Compound & Case & Theory & Remark & Principal ⁹¹Zr hyperfine value (smallest in size) [MHz] & Principal ⁹¹Zr hyperfine value (middle in size) [MHz] & Principal ⁹¹Zr hyperfine value (largest in size) [MHz] \\
\hline
baddeleyite (ZrO$_{2}$) & missing O atom, charge -1, spin 1/2, on the O site with 4 Zr at a mean 2.21 Å, about C1 symmetry, nucleus: Zr with 6 O at 2.07 to 2.26 Å, 3.43 Å from the atom with the most spin & HSE06 & hardly checked against measurements for such a metal; much of the isotropic part may be the PAW potential's error; the isotropic part is numerically unsure by about 3 MHz; the orbital term is left out, and may be large; the isotropic part lacks core polarization & -11.6 & -14.5 & -26.9 \\